Simulation summary

At the vdW-DF-cx level, the neutral point defect Pt_Cu (site 1 of 6) in Cu3Pt2 [Pm, monoclinic] (30-atom cell) shows an electronic DOS in a window of about ±0.4 eV centered on the Fermi energy of 0.617 states/eV per atom.
At the HSE06 level, the neutral point defect Fe_Pt in PtRh2Fe [P4/mmm, tetragonal] (32-atom cell) shows an electronic DOS in a window of about ±0.4 eV centered on the Fermi energy of 0.486 states/eV per atom, a spin polarization near the Fermi level of 10.59 %, a total magnetization of the cell of 39.47 Bohr magnetons and a maximum site-projected spin moment of 3.707 Bohr magnetons.
According to HSE06, RbGeO6I [P312, trigonal] has a calculated widest band gap in the vicinity of the Fermi level of 4.754 eV and a calculated E_gap (HOMO-LUMO) of 4.754 eV.
According to BEEF-vdW, the neutral point defect V_Ba (next to 9 Ba, 1 In and 3 Mg) in InMg2Ba6 [Fmmm, orthorhombic] (27-atom cell) has an electronic DOS in a window of about ±0.4 eV centered on the Fermi energy of 1.147 states/eV per atom.
At the PBEsol level, a (110)-oriented ZrFe2SrO6 surface [Pmn21, orthorhombic] (8.8 Å film) (remark: not the ground state) shows a calculated band-gap energy of 0.00 eV.
At the r²SCAN level, ZrCuF6 [C2/m, monoclinic] shows a lattice parameter along the a axis of 7.776 Å, a unit-cell edge length b of 7.910 Å, a lattice parameter c of 5.616 Å, a theoretical density of 3.521 g/cm^3, an average nearest-neighbor distance ⟨dNN⟩ of 1.944 Å and a cell angle beta (conventional cell) of 132.8 °.
At the HSE12+SOC level, a (101) film of Lu2BiO2 (about 7 Å thick (on the ordered crystal's own axes), with La for the outermost Lu) shows a calculated band-gap energy of 0.00 eV.
According to LDA, a (010)-oriented Sc7Y3 surface [C2/m, monoclinic] (7.0 Å film) has a vacuum work function of 3.09 eV.